[optB88-vdW] FePdSb4 [#14], (001) facet, 9.6 Å thick film: theoretical band gap = 0.0 eV
[MACE-MPA-0 (machine-learned potential)] Ta4CoAl [P4/mcc], (101) surface, 7.8 Å film: surface energy γ = 2.3 J/m2
[PET-OMat-S (machine-learned potential)] RhSn4 [#12], neutral Rh monovacancy, supercell of 30 atoms, under rhodium-rich conditions: formation enthalpy = 1.6 eV
[PET-OMat-S (machine-learned potential)] HfZr5RuS [#1]: Voigt–Reuss–Hill shear modulus = 43.37 GPa, E_Hill = 114.7 GPa, highest Gamma-point phonon wavenumber of the calculated cell = 423.7 1/cm, mixing energy relative to Zr6RuS and Hf6RuS in the P-1 structure = -5.737 meV per atom, Poisson's ratio (Hill) = 0.323, longitudinal acoustic velocity (polycrystalline average) = 4.680 km s⁻¹
[r2SCAN+rVV10] InBiSb [P63/mmc] (remark: doubtful: the cell and its end members may not have kept one structure): mixing energy relative to InBi2 and InSb2 in the P6/mmm structure = -2.491 meV per atom
[r2SCAN meta-GGA] Cd2SSe [#24], neutral Se monovacancy (site 1 of 2), 32-site supercell, all Δμ = 0 relative to the elemental phases: formation enthalpy = 3.0 eV
[DFT (PBEsol)] TaNb2Mo2Si10 [#69], (010) facet, 8.0 Å thick film: DOS near E_F (about ±0.2 eV) = 0.463 states/eV per atom
[DFT-LDA] Ti2Rh2AsP [#115]: K_0 = 191 GPa
[DFT (PBEsol)] Mg5AgSn4 [#123], (110) facet, 9.4 Å thick film (remark: doubtful): DOS near E_F (about ±0.2 eV) = 0.374 states/eV per atom
[r2SCAN meta-GGA] Hf2ZrNbS8 [#6]: DOS near E_F (about ±0.4 eV) = 0.308 states/eV per atom
[DFT (PBEsol)] Sr2NF (strontium nitride fluoride), film, in (001) orientation,, t ≈ 13 Å, outermost F atoms replaced with H: z_max − z_min of the atomic positions = 10.70 angstrom, distance from a substituted site to the nearest host atom in the film = 2.710 angstrom
[DFT (PBEsol)] FeCo4Ga3 [#123], neutral Co on the Ga site (8-fold site), 32-site supercell, all Δμ = 0 relative to the elemental phases (remark: doubtful): formation enthalpy = 1.2 eV
[DFT (PBEsol)] PdNiIn2Bi [#156], (11-20) facet, 8.9 Å thick film: surface energy γ = 0.8 J/m2
[HSE06 hybrid DFT] Na3TaS4 (sodium tetrathiotantalate) [#121]: theoretical minimum direct band gap = 4.021 eV
[r2SCAN+rVV10] Ag2HfCl6 [#162], atomically thin sheet, layer count 2: conduction band minimum below the vacuum level = 4.1 eV
[PBEsol+DMFT] Mn2CoZn [#216], (110) facet, 6.0 Å thick film: theoretical band gap = 0.0 eV
[SG4] AgCuZnSiTe4 [#82], Ge on the Si site, 1 of 4 replaced: energy of substitution = 0.0 eV
[DFT (PBEsol)] Ba7PbSi4O16 [Pm]: mean atomic volume = 16 Å³/atom
[r2SCAN+D3(BJ)] GaSF [#156], atomically thin sheet, layer count 4 (remark: doubtful): vacuum work function = 2.9 eV
[DFT (PBEsol)] SrPt2CuGa [#119], (100) facet, 4.2 Å thick film: vacuum work function = 3.9 eV
[HSE06 hybrid DFT] Nb8W [#139] (remark: doubtful: it includes the strain energy of another functional's geometry): ΔH_f = 0.0 eV atom⁻¹
[DFT (PBEsol)] Ti6CSb2 [#225], (111) facet, 19.1 Å thick film: surface energy γ = 1.5 J/m2
[HSE06 hybrid DFT] SrSnS2 [#11]: theoretical minimum direct band gap = 0.753 eV
[DFT (PBEsol)] MnRhPt6 [#139]: DOS near E_F (about ±0.4 eV) = 1.129 states/eV per atom, largest atomic spin magnetic moment = 3.881 μ_B